Computed values

CaN2 (space group I4/mmm, tetragonal), point defect B_N, 1 of 16 replaced
functional: LDA
remark: doubtful: it includes the strain energy of another functional's geometry
substitution energy: 0.68 eV

4H-SiC, point defect Al_Si (site 2 of 2), 1 of 16 replaced
functional: r2SCAN+D3(BJ)
remark: doubtful: it includes the strain energy of another functional's geometry
substitution energy: 1.76 eV

Al4P2AsSb (space group R3m, rhombohedral), point defect Si_Sb, 1 of 4 replaced
functional: MACE-MPA-0 (machine-learned potential)
substitution energy: 0.60 eV

Al2AsP (space group P-4m2, tetragonal), point defect Ge_P, 1 of 8 replaced
functional: PBEsol
remark: doubtful
substitution energy: 2.14 eV

GaAlO3 (space group R32, rhombohedral), point defect Sn_Ga, 1 of 8 replaced
functional: PET-OMat-S (machine-learned potential)
substitution energy: 2.22 eV

Mg2TiGeO6 (space group R3, rhombohedral), point defect Ga_Ge, 1 of 4 replaced
functional: PBEsol
substitution energy: 1.91 eV

Ge4Si (space group I-4m2, tetragonal), point defect Bi_Si, 1 of 6 replaced
functional: PBEsol
substitution energy: 1.21 eV

HfNbCN (space group P-6m2, hexagonal), point defect O_C, 1 of 8 replaced
functional: PBEsol
substitution energy: -3.05 eV

HfZr2CN2 (space group P3m1, trigonal), point defect P_N (next to 3 Hf and 3 Zr), 1 of 8 replaced
functional: SCAN
remark: doubtful: it includes the strain energy of another functional's geometry
substitution energy: 3.13 eV

TiMoS3Se (space group P3m1), Bi substituting for Ti, 1 in 4
functional: r2SCAN+D3(BJ)
substitution energy: 5.46 eV

SrSnO3 (space group Imma), Cl substituting for O (3-fold site), 1 in 24
functional: WC
remark: doubtful: it includes the strain energy of another functional's geometry
substitution energy: 2.72 eV

CdZn3SeSTe2 (space group Cm), Br substituting for S, 1 in 4
functional: PBEsol
remark: doubtful: it includes the strain energy of another functional's geometry
substitution energy: 0.92 eV

SnS2 (space group I41/amd, tetragonal), point defect Sb_Sn, 1 of 8 replaced
functional: optB86b-vdW
remark: doubtful: it includes the strain energy of another functional's geometry
substitution energy: 0.93 eV

galena (PbS) (space group Fm-3m, cubic), point defect Cl_S, 1 of 16 replaced
functional: PBE
substitution energy: -0.20 eV

MgCdZnO3 (space group P3m1, trigonal), point defect Bi_Mg, (0001)-oriented, in-plane biaxial strain of -1%, 1 of 4 sites doped
functional: PBEsol
substitution energy: 6.04 eV

TiTaMo6 (space group P4/mmm, tetragonal), point defect Pb_Ti, 1 of 4 replaced
functional: WC
remark: doubtful: it includes the strain energy of another functional's geometry
substitution energy: 3.32 eV

InGa3Se4 (space group P3m1, trigonal), point defect Sn_In, 1 of 4 replaced
functional: rVV10
substitution energy: 0.90 eV

Sr3Ca2O5 (space group C2/m, monoclinic), point defect Sc_Sr (site 2 of 2), 1 of 9 replaced
functional: LDA
substitution energy: -0.29 eV

MgZn2O3 (space group P21), Sb substituting for Mg, 1 in 4
functional: SevenNet-l3i5 (machine-learned potential)
substitution energy: 4.92 eV

β-Ge3N4 (space group P63/m, hexagonal), point defect O_N (site 2 of 2), 1 of 16 replaced
functional: LDA
remark: doubtful: it includes the strain energy of another functional's geometry
substitution energy: 0.01 eV

MnS (space group R-3m), Se substituting for S, 1 in 14
functional: SevenNet-l3i5 (machine-learned potential)
substitution energy: 0.44 eV

K₂H₄PN (space group Pm, No. 6), Rb dopant on a K site (14-fold site), 1 in 8
functional: PBE
substitution energy: 0.03 eV

CaCuP (space group P63/mmc, hexagonal), point defect S_P, 1 of 8 replaced
functional: SevenNet-0 (machine-learned potential)
substitution energy: -0.56 eV

Al5P3As2 (space group R3m, rhombohedral), point defect Sn_As (site 1 of 2), 1 of 8 replaced
functional: PET-OMat-S+D3(BJ) (machine-learned potential)
substitution energy: 2.33 eV

Ti7Nb3Si6 (space group P-62m, hexagonal), point defect Hf_Ti (15-fold site), 1 of 14 replaced
functional: LAK
remark: doubtful: it includes the strain energy of another functional's geometry
substitution energy: -0.14 eV

WMo3S8 (space group Pmm2, orthorhombic), point defect As_S (site 3 of 4), 1 of 16 replaced
functional: PET-OMAD-S+D3(BJ) (machine-learned potential)
substitution energy: 1.74 eV

TiMoAl6 (space group P4/mmm, tetragonal), point defect W_Ti, (001)-oriented, in-plane biaxial strain of -1.2%, 1 of 4 sites doped
functional: r2SCAN
remark: doubtful: it includes the strain energy of another functional's geometry
substitution energy: 1.07 eV

CdO (space group Fm-3m, cubic), point defect Al_Cd, 1 of 16 replaced
functional: r2SCAN
substitution energy: -3.55 eV

Ga5P2As3 (space group Cm, monoclinic), point defect Si_Ga (site 1 of 5), 1 of 15 replaced
functional: PET-OMat-S (machine-learned potential)
substitution energy: 1.07 eV

Ge7Si5 (space group R3), As substituting for Si (site 1 of 5), 1 in 10
functional: PBEsol
substitution energy: 0.44 eV

Si3C (space group P-4m2, tetragonal), point defect P_Si (next to 4 Si), (001)-oriented, in-plane biaxial strain of +1.2%, 1 of 24 sites doped
functional: PBEsol
substitution energy: -0.93 eV

WTaTe4 (space group P-6m2, hexagonal), point defect Nb_W, 1 of 4 replaced
functional: PBE
remark: doubtful: it includes the strain energy of another functional's geometry
substitution energy: -1.28 eV